{"formula": "CaBeGe", "sg": "P4/nmm", "case": "compare: structure", "xc": "BEEF-vdW against the same structure", "BEEF-vdW energy relative to the lower-energy structure reported in its trial [meV/atom]": 48}